First-principles data

Formula & Case & Method & Remark & Vacuum work function [eV] \\
\hline
FeCoO$_{4}$ & atomically thin sheet, under an in-plane biaxial strain of +2% & PBEsol & - & 7.35 \\
Ti$_{2}$Sn$_{2}$MoSe$_{10}$ & atomically thin sheet & revPBE & - & 5.35 \\
ZrSnSe$_{4}$ & atomically thin sheet & PBEsol & - & 5.80 \\
AgGaSSe & atomically thin sheet & HSEsol & doubtful: this k-mesh is coarse for a metal & 6.00 \\
WS$_{2}$ & atomically thin sheet & PBE & - & 4.95 \\
ReSSe & atomically thin sheet & LDA & doubtful & 4.48 \\
HfSeTe & atomically thin sheet, under an in-plane biaxial strain of +2.4% & PBEsol & doubtful & 4.75 \\
HfSTe & sheet & PBEsol & doubtful & 4.79 \\